According to HSE06 on r2SCAN+rVV10 geometries, NaCl-type GaN with 16.7% Zn and 16.7% Sn substitution on the cation sublattice (0 GPa, Ga<sub>32</sub>Zn<sub>8</sub>Sn<sub>8</sub>N<sub>48</sub> quasirandom supercell, single configuration) (remark: not checked against measurements) has a VBO vs. wurtzite phase, anion-site alignment of -0.28 eV and a conduction band minimum relative to that of the wurtzite phase, anion-aligned of -0.21 eV.
According to ωB97X-D3(BJ), the gas-phase ligand exchange HfI4 + Ga(CH3)3 → Hf(CH3)I3 + Ga(CH3)2I has an entropy of reaction at 298 K and 1 bar of 25.6 J/(mol K) and a ΔZPE of reaction of -1.3 kJ/mol.